Crystal, System, Theory, Remark, Result
the Σ35 (513)[11-2] symmetric tilt grain boundary in fcc Rh, -, LAK + Landauer transport, the same calculation in r2SCAN missed its lab check, areal resistance 0.363 fΩ m²; mean electron reflection probability 46.1 %; area-normalized Landauer conductance 1.269 ×10¹⁵ S/m²
boundary in a bicrystal of WC-type MoP twinned on (10-11), -, r2SCAN + Landauer transport, this method missed its lab check on pure metals' clean boundaries; may not be converged, areal resistance 1.45 fΩ m²; mean electron reflection probability 49.8 %; area-normalized Landauer conductance 0.3439 ×10¹⁵ S/m²
fcc Al Σ3 [1-10] ATGB with (44-5)/(-2-27) planes, -, PBEsol + Landauer transport, the same calculation in r2SCAN missed its lab check, areal resistance 0.231 fΩ m²; mean electron reflectivity seen from the (44-5) grain 24.4 %; mean electron reflectivity seen from the (-2-27) grain 27.0 %; area-normalized Landauer conductance 1.112 ×10¹⁵ S/m²
the D513 Ni2Al3(11-20) / 7.4 F atoms per nm² / D513 Ni2Al3(11-20) junction, "listed from the bottom up, close-packed rows parallel", PBEsol + Landauer transport, the same calculation in r2SCAN missed its lab check on sharp joins of pure metals; an idealized interface; a lower structure may exist, areal resistance 1.39 fΩ m²; mean electron reflection probability 45.1 %; area-normalized Landauer conductance 0.3250 ×10¹⁵ S/m²
fcc Cu Σ3 [1-10] ATGB with (77-5)/(-1 -1 11) planes, -, r2SCAN + Landauer transport, this method missed its lab check; may depend on the cell's size, areal resistance 0.121 fΩ m²; mean electron reflection probability 11.9 %; area-normalized Landauer conductance 0.9853 ×10¹⁵ S/m²
Σ31 (7-32)[11-2] symmetric tilt grain boundary in bcc Ta, -, LAK + Landauer transport, the same calculation in r2SCAN missed its lab check, areal resistance 0.715 fΩ m²; mean electron reflection probability 54.2 %; area-normalized Landauer conductance 0.7582 ×10¹⁵ S/m²
Σ43 (761)[-111] symmetric tilt grain boundary in bcc Nb, -, PBEsol + Landauer transport, the same calculation in r2SCAN missed its lab check, areal resistance 0.446 fΩ m²; mean electron reflection probability 45.7 %; area-normalized Landauer conductance 1.025 ×10¹⁵ S/m²
asymmetric 92° grain boundary (1 1 1)/(-1 5 -4) in C49 ZrSi2, -, r2SCAN + Landauer transport, this method missed its lab check on pure metals' clean boundaries; a lower structure may exist, areal resistance 4.56 fΩ m²; mean electron reflectivity seen from the (1 1 1) grain 59.7 %; mean electron reflectivity seen from the (-1 5 -4) grain 62.9 %; area-normalized Landauer conductance 0.1345 ×10¹⁵ S/m²
Σ57 (445)[1-10] symmetric tilt grain boundary in CsCl-type RuAl, -, PBEsol + Landauer transport, the same calculation in r2SCAN missed its lab check on pure metals' clean boundaries, areal resistance 1.32 fΩ m²; mean electron reflection probability 64.6 %; area-normalized Landauer conductance 0.4907 ×10¹⁵ S/m²
the Σ3 (112)[1-10] symmetric tilt grain boundary in CsCl-type NiAl, -, PBEsol + Landauer transport, the same calculation in r2SCAN missed its lab check on pure metals' clean boundaries, areal resistance 0.280 fΩ m²; mean electron reflection probability 22.7 %; area-normalized Landauer conductance 0.8113 ×10¹⁵ S/m²
the Σ3 (11-1)/(-1-15)[1-10] asymmetric tilt grain boundary in fluorite NiSi2, -, r2SCAN + Landauer transport, this method missed its lab check on pure metals' clean boundaries, areal resistance 3.09 fΩ m²; mean electron reflectivity seen from the (11-1) grain 64.5 %; mean electron reflectivity seen from the (-1-15) grain 61.3 %; area-normalized Landauer conductance 0.2033 ×10¹⁵ S/m²
hcp Ru(0001) / 12 atomic planes of O-terminated rutile RuO2(100) / hcp Ru(0001) junction, "listed from the bottom up, matched at 12:5:12 surface cells, strained by up to 3%, close-packed rows parallel", LDA + Landauer transport, the same calculation in r2SCAN missed its lab check on sharp joins of pure metals; an idealized interface; a layer is distorted or partly rebuilt; its magnetic state is unsure; a lower structure may exist, areal resistance 2.70 fΩ m²; mean electron reflection probability 82.2 %; area-normalized Landauer conductance 0.3048 ×10¹⁵ S/m²